Relaxed structures from a DFT study of Rh(CH2CHCH2)(CO) adsorbed on Si-terminated MnP-type RhSi(011) (axes b < a < c) precovered with 15.2 Si per nm²

They can include metastable forms and reference structures, such as a clean host or a free molecule. Learned potentials proposed many of the starting structures, and made any amorphous part.

A slab (C4H5ORh49Si72), relaxed in rev-vdW-DF2 with the first 48 atoms held:
131
Lattice="13.2151 0 0 -5.5688 11.9845 0 0 0 27.5" pbc="T T F"
Si 12.645 1.027 6
Si 5.431 1.414 6
Si 7.949 4.023 6
Si 0.735 4.41 6
Si 3.253 7.019 6
Si 9.255 7.406 6
Si -1.443 10.016 6
Si 4.559 10.403 6
Rh 10.353 0.718 6.726
Rh 1.421 2.201 6.726
Rh 5.657 3.714 6.726
Rh 9.94 5.197 6.726
Rh 0.961 6.71 6.726
Rh 5.244 8.194 6.726
Rh -3.735 9.707 6.726
Rh 0.548 11.19 6.726
Rh 3.475 0.243 6.992
Rh 7.711 1.756 6.992
Rh -1.221 3.239 6.992
Rh 3.015 4.752 6.992
Rh 7.298 6.235 6.992
Rh -1.681 7.748 6.992
Rh 2.602 9.231 6.992
Rh 6.838 10.744 6.992
Si 3.701 2.543 7.718
Si 9.702 2.93 7.718
Si -0.995 5.539 7.718
Si 5.006 5.926 7.718
Si 7.524 8.535 7.718
Si 0.31 8.922 7.718
Si 2.828 11.531 7.718
Si -4.386 11.918 7.718
Si 0.161 2.173 8.795
Si 6.162 2.559 8.795
Si 8.68 5.169 8.795
Si 1.466 5.556 8.795
Si 3.984 8.165 8.795
Si -3.23 8.552 8.795
Si -0.712 11.161 8.795
Si 5.289 11.548 8.795
Rh 6.848 0.35 9.521
Rh 11.084 1.863 9.521
Rh 2.152 3.346 9.521
Rh 6.388 4.859 9.521
Rh -2.544 6.343 9.521
Rh 1.692 7.856 9.521
Rh 5.975 9.339 9.521
Rh -3.004 10.852 9.521
Rh 4.227 1.413 9.803
Rh 8.453 2.926 9.804
Rh -0.472 4.391 9.777
Rh 3.755 5.906 9.768
Rh 8.043 7.391 9.791
Rh -0.948 8.896 9.777
Rh 3.356 10.407 9.777
Rh 7.58 11.916 9.773
Si 8.251 9.715 10.44
Si 9.11 0.725 10.495
Si 1.917 1.088 10.512
Si 4.439 3.703 10.505
Si 10.468 4.065 10.491
Si -0.272 6.685 10.498
Si 5.747 7.064 10.512
Si 1.021 10.097 10.495
Si 2.246 6.752 11.546
Si 5.663 0.387 11.616
Si 11.668 0.757 11.589
Si 0.972 3.391 11.586
Si 6.943 3.76 11.618
Si 9.438 6.334 11.598
Si 4.766 9.361 11.614
Si -2.412 9.755 11.612
Rh 2.443 9.07 12.197
Rh 3.316 0.063 12.338
Rh 2.978 4.613 12.333
Rh 6.794 10.532 12.28
Rh 7.644 1.58 12.418
Rh -1.316 3.087 12.352
Rh 7.114 6.061 12.373
Rh -1.716 7.543 12.368
Rh 8.811 8.498 12.418
Rh 4.081 11.511 12.518
Rh 4.969 2.558 12.629
Rh 9.213 4.068 12.565
Rh 0.305 5.55 12.585
Rh 4.494 7.145 12.611
Rh 0.733 1.129 12.748
Rh -0.173 10.123 12.654
Si 0.576 7.873 13.189
Si 10.028 1.792 13.26
Si 2.71 2.436 13.338
Si 5.245 4.89 13.347
Si -2.072 5.356 13.269
Si 6.556 8.27 13.322
Si -4.242 10.787 13.257
Si 1.853 11.25 13.349
Si 2.831 8.261 14.353
Si 6.463 1.467 14.534
Si -0.832 1.939 14.473
Si 1.801 4.612 14.508
Si -1.401 11.639 14.452
Si 6.553 10.33 14.745
Si -0.515 4.23 14.768
Si 3.542 6.098 14.818
Si 7.124 6.152 14.806
Si -1.821 7.729 14.83
Si -3.918 8.775 14.831
Si 1.99 0.65 14.949
Si 9.057 4.871 14.908
Si 8.525 2.614 14.961
Si 4.443 11.275 14.967
Si 4.843 2.98 15.188
Si 0.299 8.701 15.444
Rh 0.64 11.187 15.553
Si 10.451 1.433 15.85
Si 2.574 2.752 15.874
Si -2.136 5.587 15.893
Si 7.169 8.267 15.912
Si 2.739 9.964 15.942
Si -4.612 10.742 15.948
Si 5.35 5.127 16.005
C 6.707 0.353 16.962
C 0.742 8.722 17.316
H -1.194 9.802 17.265
C -0.116 9.994 17.361
C 2.228 9.036 17.555
H 2.825 8.118 17.676
O 7.004 0.946 17.911
H 0.373 7.899 17.952
H 0.058 10.615 18.25
H 2.366 9.658 18.456

A slab (C4H5ORh49Si72), relaxed in rev-vdW-DF2 with the first 48 atoms held:
131
Lattice="13.2151 0 0 -5.5688 11.9845 0 0 0 27.5" pbc="T T F"
Si 12.645 1.027 6
Si 5.431 1.414 6
Si 7.949 4.023 6
Si 0.735 4.41 6
Si 3.253 7.019 6
Si 9.255 7.406 6
Si -1.443 10.016 6
Si 4.559 10.403 6
Rh 10.353 0.718 6.726
Rh 1.421 2.201 6.726
Rh 5.657 3.714 6.726
Rh 9.94 5.197 6.726
Rh 0.961 6.71 6.726
Rh 5.244 8.194 6.726
Rh -3.735 9.707 6.726
Rh 0.548 11.19 6.726
Rh 3.475 0.243 6.992
Rh 7.711 1.756 6.992
Rh -1.221 3.239 6.992
Rh 3.015 4.752 6.992
Rh 7.298 6.235 6.992
Rh -1.681 7.748 6.992
Rh 2.602 9.231 6.992
Rh 6.838 10.744 6.992
Si 3.701 2.543 7.718
Si 9.702 2.93 7.718
Si -0.995 5.539 7.718
Si 5.006 5.926 7.718
Si 7.524 8.535 7.718
Si 0.31 8.922 7.718
Si 2.828 11.531 7.718
Si -4.386 11.918 7.718
Si 0.161 2.173 8.795
Si 6.162 2.559 8.795
Si 8.68 5.169 8.795
Si 1.466 5.556 8.795
Si 3.984 8.165 8.795
Si -3.23 8.552 8.795
Si -0.712 11.161 8.795
Si 5.289 11.548 8.795
Rh 6.848 0.35 9.521
Rh 11.084 1.863 9.521
Rh 2.152 3.346 9.521
Rh 6.388 4.859 9.521
Rh -2.544 6.343 9.521
Rh 1.692 7.856 9.521
Rh 5.975 9.339 9.521
Rh -3.004 10.852 9.521
Rh 4.222 1.4 9.822
Rh 8.454 2.932 9.787
Rh -0.471 4.393 9.771
Rh 3.752 5.913 9.781
Rh 8.042 7.395 9.786
Rh -0.953 8.906 9.781
Rh 3.364 10.402 9.772
Rh 7.581 11.922 9.782
Si 1.065 10.088 10.419
Si 9.111 0.723 10.478
Si 1.952 1.062 10.52
Si 4.42 3.709 10.503
Si 10.462 4.073 10.482
Si -0.278 6.694 10.511
Si 5.743 7.073 10.505
Si 8.237 9.721 10.453
Si 5.61 0.36 11.629
Si 11.622 0.726 11.587
Si 0.957 3.368 11.585
Si 6.934 3.747 11.61
Si 9.417 6.333 11.589
Si 2.21 6.74 11.575
Si 4.746 9.354 11.617
Si -2.471 9.755 11.635
Rh 2.418 9.046 12.202
Rh 7.597 1.534 12.277
Rh -1.35 3.084 12.311
Rh 7.095 6.057 12.336
Rh -1.772 7.51 12.338
Rh 6.761 10.508 12.297
Rh 2.942 4.583 12.367
Rh 8.781 8.497 12.423
Rh -0.21 10.045 12.433
Rh 3.297 0.057 12.507
Rh 4.038 11.498 12.518
Rh 0.65 1.083 12.561
Rh 4.959 2.568 12.582
Rh 9.199 4.065 12.552
Rh 0.288 5.551 12.565
Rh 4.47 7.133 12.597
Si 9.992 1.783 13.249
Si -2.068 5.334 13.247
Si 2.673 2.297 13.332
Si 5.234 4.875 13.325
Si 0.533 7.867 13.341
Si 6.521 8.263 13.325
Si -4.273 10.809 13.311
Si 1.773 11.256 13.437
Si 2.913 8.232 14.319
Si -0.792 1.838 14.398
Si 6.655 1.578 14.492
Si 1.82 4.381 14.546
Si -0.829 10.935 14.574
Si -0.52 4.136 14.689
Si 6.598 10.388 14.748
Si 3.47 5.998 14.777
Si 7.088 6.127 14.773
Si -2.037 7.559 14.797
Si 2.746 0.217 14.927
Si 9.086 4.937 14.898
Si 9.119 8.65 14.882
Si 8.602 2.723 14.982
Si 4.442 11.293 14.976
Si 4.831 2.878 15.114
Si -0.178 8.791 15.44
Si 10.487 1.457 15.8
Si 2.63 2.439 15.897
Si 5.32 5.031 15.938
Si -2.097 5.467 15.933
Si 6.954 8.233 15.873
Si 2.721 9.948 15.897
Si -4.465 10.749 15.867
Rh 1.009 11.653 15.861
C 0.489 9.051 17.25
C 7.531 0.522 17.304
H 2.413 7.966 17.436
C 2.024 8.997 17.422
H -1.099 10.583 17.367
C -0.006 10.488 17.464
H 0.014 8.321 17.938
O 7.922 1.039 18.261
H 2.298 9.483 18.375
H 0.287 10.868 18.456

A slab (C4H5ORh49Si72), relaxed in rev-vdW-DF2 with the first 48 atoms held:
131
Lattice="13.2151 0 0 -5.5688 11.9845 0 0 0 27.5" pbc="T T F"
Si 12.645 1.027 6
Si 5.431 1.414 6
Si 7.949 4.023 6
Si 0.735 4.41 6
Si 3.253 7.019 6
Si 9.255 7.406 6
Si -1.443 10.016 6
Si 4.559 10.403 6
Rh 10.353 0.718 6.726
Rh 1.421 2.201 6.726
Rh 5.657 3.714 6.726
Rh 9.94 5.197 6.726
Rh 0.961 6.71 6.726
Rh 5.244 8.194 6.726
Rh -3.735 9.707 6.726
Rh 0.548 11.19 6.726
Rh 3.475 0.243 6.992
Rh 7.711 1.756 6.992
Rh -1.221 3.239 6.992
Rh 3.015 4.752 6.992
Rh 7.298 6.235 6.992
Rh -1.681 7.748 6.992
Rh 2.602 9.231 6.992
Rh 6.838 10.744 6.992
Si 3.701 2.543 7.718
Si 9.702 2.93 7.718
Si -0.995 5.539 7.718
Si 5.006 5.926 7.718
Si 7.524 8.535 7.718
Si 0.31 8.922 7.718
Si 2.828 11.531 7.718
Si -4.386 11.918 7.718
Si 0.161 2.173 8.795
Si 6.162 2.559 8.795
Si 8.68 5.169 8.795
Si 1.466 5.556 8.795
Si 3.984 8.165 8.795
Si -3.23 8.552 8.795
Si -0.712 11.161 8.795
Si 5.289 11.548 8.795
Rh 6.848 0.35 9.521
Rh 11.084 1.863 9.521
Rh 2.152 3.346 9.521
Rh 6.388 4.859 9.521
Rh -2.544 6.343 9.521
Rh 1.692 7.856 9.521
Rh 5.975 9.339 9.521
Rh -3.004 10.852 9.521
Rh 7.574 11.914 9.744
Rh 4.218 1.405 9.842
Rh 8.447 2.921 9.811
Rh -0.473 4.397 9.79
Rh 3.761 5.922 9.789
Rh 8.052 7.404 9.807
Rh -0.935 8.92 9.813
Rh 3.357 10.395 9.774
Si 9.1 0.723 10.489
Si 1.922 1.066 10.547
Si 4.426 3.714 10.501
Si 10.463 4.067 10.485
Si -0.276 6.689 10.498
Si 5.762 7.069 10.516
Si 8.237 9.732 10.46
Si 1.072 10.087 10.474
Si 5.644 0.407 11.606
Si 11.664 0.79 11.554
Si 0.947 3.371 11.584
Si 6.925 3.75 11.628
Si 9.422 6.34 11.599
Si 2.25 6.752 11.588
Si 4.776 9.352 11.616
Si -2.438 9.806 11.613
Rh 2.935 4.575 12.328
Rh 2.432 9.067 12.294
Rh 6.803 10.562 12.306
Rh -1.347 3.107 12.369
Rh 7.127 6.062 12.369
Rh -1.78 7.524 12.373
Rh 8.825 8.546 12.443
Rh 3.314 0.127 12.547
Rh 7.644 1.56 12.491
Rh 9.184 4.051 12.539
Rh -0.215 10.075 12.538
Rh 4.122 11.495 12.483
Rh 0.667 1.134 12.627
Rh 4.957 2.585 12.609
Rh 0.286 5.571 12.613
Rh 4.475 7.113 12.593
Si 0.521 7.855 13.176
Si 6.55 8.316 13.229
Si 10.012 1.796 13.269
Si -2.098 5.318 13.256
Si -4.138 10.81 13.288
Si 1.905 11.242 13.261
Si 2.649 2.384 13.362
Si 5.243 4.887 13.375
Si 6.303 1.393 14.51
Si -0.95 2.083 14.548
Si 1.803 4.545 14.495
Si -0.723 11.473 14.481
Si 7.171 11.7 14.549
Si 3.836 8.293 14.68
Si 1.808 9.397 14.746
Si -0.501 4.343 14.827
Si 7.11 6.037 14.834
Si -2.231 7.629 14.766
Si 4.912 11.142 14.821
Si 9.004 4.727 14.904
Si 3.543 6.014 14.901
Si 8.985 8.807 14.946
Si 2.798 0.407 15.021
Si 8.381 2.478 14.975
Si 4.745 2.922 15.178
Si -0.508 9.214 15.178
Si 6.781 8.24 15.542
Si 10.326 1.353 15.765
Si 2.523 2.611 15.906
Si -2.237 5.551 15.946
Si -4.311 10.92 15.942
Si 5.36 4.984 16.009
Rh 4.996 9.394 16.526
H 2.675 7.96 17.238
H 2.267 10.393 17.308
C 6.02 10.511 17.697
C 3.366 8.593 17.804
C 3.152 9.988 17.803
H 4.691 6.93 18.189
C 4.538 8.002 18.321
O 6.558 11.176 18.47
H 3.58 10.62 18.582
H 5.076 8.462 19.15

A slab (C4H5ORh49Si72), relaxed in rev-vdW-DF2 with the first 48 atoms held:
131
Lattice="13.2151 0 0 -5.5688 11.9845 0 0 0 27.5" pbc="T T F"
Si 12.645 1.027 6
Si 5.431 1.414 6
Si 7.949 4.023 6
Si 0.735 4.41 6
Si 3.253 7.019 6
Si 9.255 7.406 6
Si -1.443 10.016 6
Si 4.559 10.403 6
Rh 10.353 0.718 6.726
Rh 1.421 2.201 6.726
Rh 5.657 3.714 6.726
Rh 9.94 5.197 6.726
Rh 0.961 6.71 6.726
Rh 5.244 8.194 6.726
Rh -3.735 9.707 6.726
Rh 0.548 11.19 6.726
Rh 3.475 0.243 6.992
Rh 7.711 1.756 6.992
Rh -1.221 3.239 6.992
Rh 3.015 4.752 6.992
Rh 7.298 6.235 6.992
Rh -1.681 7.748 6.992
Rh 2.602 9.231 6.992
Rh 6.838 10.744 6.992
Si 3.701 2.543 7.718
Si 9.702 2.93 7.718
Si -0.995 5.539 7.718
Si 5.006 5.926 7.718
Si 7.524 8.535 7.718
Si 0.31 8.922 7.718
Si 2.828 11.531 7.718
Si -4.386 11.918 7.718
Si 0.161 2.173 8.795
Si 6.162 2.559 8.795
Si 8.68 5.169 8.795
Si 1.466 5.556 8.795
Si 3.984 8.165 8.795
Si -3.23 8.552 8.795
Si -0.712 11.161 8.795
Si 5.289 11.548 8.795
Rh 6.848 0.35 9.521
Rh 11.084 1.863 9.521
Rh 2.152 3.346 9.521
Rh 6.388 4.859 9.521
Rh -2.544 6.343 9.521
Rh 1.692 7.856 9.521
Rh 5.975 9.339 9.521
Rh -3.004 10.852 9.521
Rh 4.236 1.407 9.822
Rh 8.443 2.927 9.803
Rh -0.473 4.396 9.773
Rh 3.762 5.917 9.773
Rh 8.046 7.398 9.794
Rh -0.941 8.921 9.808
Rh 3.359 10.407 9.772
Rh 7.585 11.919 9.78
Si 9.083 0.733 10.475
Si 1.961 1.059 10.523
Si 4.432 3.71 10.486
Si 10.458 4.075 10.475
Si -0.285 6.697 10.498
Si 5.751 7.067 10.504
Si 8.254 9.718 10.46
Si 1.028 10.112 10.493
Si 2.221 6.704 11.541
Si 11.652 0.743 11.571
Si 0.941 3.353 11.573
Si 6.924 3.73 11.625
Si 9.411 6.335 11.59
Si 4.789 9.327 11.602
Si 5.638 0.362 11.651
Si -2.429 9.794 11.666
Rh 2.444 9.024 12.144
Rh -1.368 3.091 12.312
Rh 2.939 4.564 12.304
Rh 7.088 6.058 12.344
Rh -1.769 7.511 12.329
Rh 6.793 10.511 12.306
Rh 8.812 8.51 12.44
Rh 4.123 11.483 12.429
Rh 3.274 0.11 12.463
Rh 7.654 1.544 12.467
Rh 9.179 4.062 12.53
Rh 0.628 1.104 12.559
Rh 4.947 2.564 12.583
Rh 0.282 5.536 12.56
Rh 4.464 7.131 12.603
Rh -0.178 10.086 12.673
Si -2.096 5.327 13.236
Si 0.591 7.826 13.225
Si 10.018 1.773 13.274
Si 2.645 2.329 13.333
Si 5.21 4.884 13.336
Si 6.546 8.273 13.326
Si -4.227 10.847 13.3
Si 1.913 11.164 13.338
Si 2.954 8.304 14.326
Si -0.789 1.888 14.424
Si 6.296 1.427 14.455
Si 1.798 4.477 14.48
Si -0.538 4.184 14.701
Si 3.468 6.07 14.809
Si 7.08 6.133 14.782
Si -2.113 7.572 14.77
Si 6.647 10.422 14.763
Si 2.876 0.272 14.897
Si 8.403 2.507 14.947
Si 8.967 4.771 14.882
Si 9.099 8.718 14.911
Si -0.449 11.354 14.91
Si 4.508 11.387 14.919
Si -0.208 8.874 15.136
Si 4.763 2.993 15.163
Si 2.504 10.304 15.539
Si 10.454 1.518 15.82
Si 2.538 2.508 15.85
Si -2.213 5.455 15.877
Si 6.956 8.254 15.881
Si -4.395 10.847 15.855
Si 5.298 5.117 15.979
Rh 0.548 10.28 16.889
C 0.888 11.973 17.721
H -0.324 7.731 17.776
H -2.067 9.478 18.021
O 6.635 1.054 18.129
C -0.069 8.669 18.281
H 2.032 8.162 18.387
C -1.06 9.674 18.395
C 1.278 8.918 18.605
H -0.982 10.435 19.172
H 1.538 9.648 19.373
